First-principles data

transition-state theory on optB88-vdW//r²SCAN+rVV10 gives tetrakis(dimethylamido)hafnium adsorbed on a full inhibitor layer of trimethoxy(propyl)silane (bound by Si(nPr)(OMe)3 + H* → SiC5H13O2* + CH4O; 1.6 per nm²) on amorphous Ta2O5 with 4.7 OH per nm² (1.27 nm² cell, gas at 10 Pa) (remark: not checked against measurements; one patch of a glass that a learned potential made; the slab has a lower form; with estimated vibrations) a base-10 logarithm of the equilibrium fractional coverage of the intact adsorbate at 250 °C, without reactions of -4.6.